We ran PBE on Ge2Sb2Se2Te3 [Cm] (+4.5% biaxial strain in the (001) plane) and found that its longest Ge–X distance (X = first-shell neighbor) is 3.881 Å and its strain component in the direction normal to (001) is -0.492 %.
We ran PBE on Na4PtPdF12 [R-3m] and found that its ρ_calc is 3.998 g cm⁻³, its average nearest-neighbour interatomic distance is 2.097 Å, its a-axis lattice constant is 5.573 Å, its unit-cell edge length c is 28.79 Å and its average Na-site bond length (12 nearest neighbors) is 2.847 Å.